With ωB97M-V//r2SCAN+rVV10, we obtain for the reaction Si(OH)(OtBu)3 → C12H27O4Si* + H* (by O-H scission, opening one of the surface's Si-O bonds; Si(OH)(OtBu)3 = tris(tert-butoxy)(hydroxy)silane) on methylated a-SiO2 representing SiOCH, with surface densities of 2.8 nm⁻² for Si-CH3 and 1.4 nm⁻² for OH (1.45 nm² cell) (remark: not checked against measurements; one patch of a glass that a learned potential made; the slab may have a lower form) a reaction energy before product desorption, relative to the separated reactants, with the surface annealed of -1.87 eV. Calculations on CH2(ads) → CH(ads) + H(ads) on Si-terminated tetragonal WSi2(112) with rev-vdW-DF2 (remark: not checked against measurements; the surface itself rearranges) yield a surface reaction energy ΔE, each adsorbate in its own cell of -0.35 eV. With optB88-vdW//rev-vdW-DF2, we obtain for the reaction MoO2Br2* + H* → MoO2Br* + HBr* on Mo(111) (remark: this method puts whole depositions too far uphill) a surface reaction energy ΔE, each adsorbate in its own cell of 1.87 eV. Calculations on the reaction Al-O + HF → Al-F + H-O of one molecule with one Al-O bond in amorphous Al2O3 (at one 1.74 Å bond picked as typical, with the attacked Al bonded to 4 O, and the leaving O to 3 Al at angles of 114° and 116° to the bond) with r2SCAN+rVV10 (remark: this method missed its lab check on reaction energies; a learned potential made the glass; other bonds change too; the search is unsure in glasses with a metal; the molecule splits at another bond first; the attacked bond doesn't fully break) yield a ΔE_rxn (vs. free molecule + empty glass, negative = favourable) of 0.34 eV. With rev-vdW-DF2//r2SCAN+rVV10, we obtain for the reaction [C2H3O2]* + Ru(tmm)(CO)3 → [C2H3O2]Ru(tmm)(CO)2* + CO (Ru(tmm)(CO)3 = tricarbonyl(trimethylenemethane)ruthenium) at a full inhibitor layer of acetic acid (bound by AcOH → C2H3O2* + ½ H2; 6.8 per nm²) on clean cobalt (0001) surface (1.47 nm² cell) (remark: not checked against measurements) a reaction energy to the adsorbed products, relative to the separated reactants of 0.98 eV. With optB88-vdW//r2SCAN+rVV10, we obtain for the reaction CF3C2H4SH → C3H4F3S* + H* (by S-H scission) on a-HfO2 with a surface OH coverage of 6.7 per nm² (1.19 nm² cell) (remark: not checked against measurements; one patch of a glass that a learned potential made; the product is barely a minimum) a reaction energy to the adsorbed products, relative to the separated reactants of -0.97 eV. Calculations on the reaction AlHMe2 → AlMe2* + H* (AlHMe2 = hydridodimethylaluminium) on bare Cu(111) (0.88 nm² cell) with r2SCAN+rVV10 (remark: not checked against measurements) yield a reaction energy to the adsorbed products, relative to the separated reactants of -1.87 eV. With r2SCAN+rVV10//rev-vdW-DF2, we obtain for the surface reaction CF3C(O)O_ads → CF3CO_ads + O_ads on single-crystal Ir(211) (remark: not checked against measurements) a surface reaction energy ΔE, each adsorbate in its own cell of -0.20 eV. With optB88-vdW//rev-vdW-DF2, we obtain for the decomposition of adsorbed SiOC(CF3)(CHC(CF3)(O)) to adsorbed hexafluoroacetylacetonate and an adsorbed silicon atom on Rh(111) (hfac: hexafluoroacetylacetonate) (remark: not checked against measurements) a surface reaction energy ΔE, each adsorbate in its own cell of 0.31 eV. Calculations on the reaction Ru(CH2CHCH2)(CH2CCH2)(cod)* → Ru(CH2CHCH2)(cod)* + CH2CCH2* on Ru(0001) (cod: 1,5-cyclooctadiene) with r2SCAN+rVV10//rev-vdW-DF2 (remark: this method puts whole depositions too far uphill; a bond is so stretched that an adsorbate may be little more than its pieces) yield a surface reaction energy ΔE, each adsorbate in its own cell of -0.39 eV. With HSE06-D3(BJ)//r2SCAN+rVV10, we obtain for the reaction C (second layer) + Si (top layer) → C (top layer) + Si (second layer) (direct exchange between the top two layers; the two bonded atoms swap places directly, with no adatom or vacancy to help) on 2×1-reconstructed clean Si(001) surface at −1.5% biaxial in-plane strain (2.29 nm² cell) (remark: not checked against measurements; a bare dimer is flat rather than buckled in some state) a reaction energy ΔE of -0.27 eV and a reaction energy into the product at the optimal site identified of -0.48 eV. Calculations on the reaction CH* → C* + H* on Co/Si-terminated CoSi2(110) with rev-vdW-DF2 (remark: not checked against measurements) yield a surface reaction energy ΔE, each adsorbate in its own cell of 0.91 eV. Calculations on the reaction [C5H7O2]* + Hf(MeCp)2Me(OMe) → Me* + [C5H7O2]Hf(MeCp)2(OMe) (Hf(MeCp)2Me(OMe) = methoxo(methyl)bis(methylcyclopentadienyl)hafnium) at a full inhibitor layer of acetylacetone (enol) (bound by Hacac + NH2* → C5H7O2* + NH3; 3.4 per nm²), less one molecule per cell, on amorphous Si3N4 surface with 4.3 NH2 nm⁻² and 4.3 NH nm⁻² (1.16 nm² cell) with rev-vdW-DF2//r2SCAN+rVV10 (remark: not checked against measurements; its edge-sharing tetrahedra may be unusually reactive; one patch of a glass that a learned potential made; the slab has a lower form) yield a reaction energy to the adsorbed products, relative to the separated reactants of -1.57 eV and an energy of the separated products relative to the separated reactants of -0.65 eV. Calculations on the decomposition of SiH2N(CH3)2* into SiHN(CH3)2* and H* over Si/Ti-terminated TiSi2(131) in the C54 phase (lattice constants ordered a < b < c) with RPBE//rev-vdW-DF2 (remark: not checked against measurements) yield a surface reaction energy ΔE, each adsorbate in its own cell of -0.01 eV. With optB88-vdW//rev-vdW-DF2, we obtain for the reaction 2 NH* → NH2* + N* on N-terminated ε-TaN(10-11) (remark: not checked against measurements) a surface reaction energy ΔE, each adsorbate in its own cell of 0.58 eV. With rev-vdW-DF2 on r2SCAN+rVV10 geometries, we obtain for the reaction Mg-O + H2O → Mg-OH + H-O of one molecule with one Mg-O bond in MgSiO3 in the amorphous state (at one 3.04 Å bond picked as typical, with the attacked Mg bonded to 5 O, and the leaving O to 2 Si at angles of 77° and 149° to the bond) (remark: the same calculation in r2SCAN+rVV10 missed its lab check on reaction energies; a learned potential made the glass; other bonds change too; the search is unsure in glasses with a metal; the attacked bond doesn't fully break; counted from a lower form of the glass) a ΔE_rxn (vs. free molecule + empty glass, negative = favourable) of 0.69 eV.